DFT results

1. GaN, interstitial Ti atom (Ti(i)), charge +3, spin 1/2, about Cs symmetry, nucleus: Ga with 4 N at 1.83 to 2.21 Å, 1 Ti at 2.46 Å and 3 Ga at 2.63 to 2.72 Å, 2.46 Å from the atom with the most spin: r2SCAN on HSE06 geometries (remark: the isotropic part lacks core polarization; in a test radical the isotropic part was over 25% off the all-electron value) ⁶⁹Ga isotropic hyperfine coupling 2.74 MHz, b(⁶⁹Ga) (axial hf term, A∥ = a + 2b) 15.9 MHz